{"compound": "Au3Zn (R2)", "method": "r²SCAN", "enthalpy of formation [eV/atom]": -0.15}